DFT results

LiRbSTeZn (No. 20)
functional: PBE0
remark: doubtful: it includes the strain energy of another functional's geometry
formation energy referenced to the I$\bar{4}$m2 phases of RbLiZnTe$_{2}$ and RbLiZnS$_{2}$: 22.69 meV/atom